Task: estimate the r2SCAN meta-GGA result for Mn substitutional for Al at the θ-CuAl₂ (211) twin boundary (substitutional at an Al site 1.5 Å from the GB plane, one solute per 0.74 nm²) (remark: not checked against measurements).
Answer: solute binding energy relative to a substitutional site in bulk CuAl₂, negative if bound -0.26 eV

Q: What does r2SCAN meta-GGA give for Cl substituting for Al at the coincidence interface of Al-terminated θ-CuAl2(001) with O-terminated α-quartz SiO2(0001) (solute at an Al site, 0.6 Å from the interface plane, 1.08 nm² of interface per solute atom, matching 3:5 surface unit cells, rotated 15°, SiO₂ at 3.5% and -0.4% strain) (remark: not checked against measurements; an idealized interface, with no sites tried inside the SiO2; the partner has distorted; the solute relaxes over 1 Å off that site)?
A: The solute binding energy relative to a substitutional site in bulk CuAl₂, negative if bound is -2.47 eV.

Q: What does RPBE give for Cl substituting for Cu at the coincidence interface of Al-terminated θ-CuAl2(001) with Ti(0001) (A = 1.08 nm² per solute, coincidence lattice of 3:15 surface meshes, azimuthal rotation 15°, Ti strained by 0.1% and -3.6%) (remark: not checked against measurements; an idealized interface, with no sites tried inside the Ti; the partner has distorted; the interface was relaxed in a higher electronic state; the solute relaxes over 1 Å off that site)?
A: The segregation energy at the most stable site, relative to a substitutional site in bulk CuAl₂ (negative = favorable segregation) is -2.23 eV.

Task: estimate the r2SCAN meta-GGA result for S substituting for Cu at the metastable form of the coincidence interface of Al-terminated θ-CuAl2(001) with Ta-terminated WC-type TaN(0001) (solute on the most open Cu site, one per 1.08 nm², 3:15 cell match, 15° rotation, TaN strain 0.1% and -3.7%) (remark: not checked against measurements; an idealized interface, with no sites tried inside the TaN; the clean interface may be only metastable).
Answer: solute binding energy relative to a substitutional site in bulk CuAl₂, negative if bound -1.71 eV

Q: What does r2SCAN+rVV10 give for P substituting for Cu at the coincidence interface of Al-terminated θ-CuAl2(001) with two sheets of graphene (one solute in every 1.08 nm², 3:20 surface cells coincident, 15° twist, graphene lattice strained by 3.5% and -0.4%) (remark: not checked against measurements; an idealized interface, with no sites tried inside the graphene; the solute relaxes over 1 Å off that site)?
A: The segregation energy at the most stable site, relative to a substitutional site in bulk CuAl₂ (negative = favorable segregation) is -0.73 eV.